DFT results

When Ir(CH2CHCH2)(CO)3* → Ir(CH2CHCH2)(CO)2* + CO* on CH2CHCH2/Ir(111) (CH2CHCH2 precoverage = 3.1 nm⁻²) (slab area 1.61 × 10⁻¹⁴ cm² per cell) is calculated with r²SCAN+rVV10//rev-vdW-DF2 (remark: the same calculation in rev-vdW-DF2 missed its lab check on clean surfaces' barriers; a bond is so stretched that an adsorbate may be little more than its pieces; a ligand is bound by another atom than usual), the E_TS − E_IS, with the adsorbed reactant as initial state is 0.14 eV.
When an Y_Hf-F_O pair in ordered Hf0.5Zr0.5O2 (Pc) (polar orthorhombic phase, Hf and Zr in alternate (001) planes, charge +1, spin 1/2, on the O site with 2 Hf and 1 Zr at a mean 2.11 Å, about C1 symmetry, nucleus: O with 2 Zr at 2.09 to 2.16 Å and 1 Hf at 2.16 Å, 2.73 Å from the atom with the most spin) is calculated with HSE06 (remark: a lower, rearranged state exists), the isotropic part of the ¹⁷O hyperfine tensor is -6.46 MHz, the anisotropic ¹⁷O hyperfine coupling constant b (A∥ = a + 2b) is -6.44 MHz, the quadrupolar coupling constant χ of oxygen-17 is 0.79 MHz, the electric field gradient asymmetry parameter is 0.67, the spin-up minus spin-down electron count in the atom's Voronoi cell is 0.036 electrons and the spin-up minus spin-down s occupation in the atom's PAW sphere is 0.001 electrons.
We ran rev-vdW-DF2 on NH2NH on Mo(321) precovered with 1.2 ethylbenzene molecules per nm² (1.67 nm² cell, PhEt: ethylbenzene) (remark: this method missed its lab check on clean surfaces) and found that its ΔE_form (ref. NH3(g) and H2(g)) is -0.25 eV.
When a H_i-V_Zn pair in zinc blende ZnS (charge -1, C3v symmetry, local vibrational mode: the 2nd highest of 3, a bend or wag of H across its bond to S, 2-fold degenerate) is calculated with r²SCAN, the fractional contribution of the defect's hydrogen atom to the kinetic energy of the mode is 0.93 and the normalized kinetic energy distribution (KED) weight in the mode for a neighboring S atom 1.36 Å away from the defect's H is 0.06.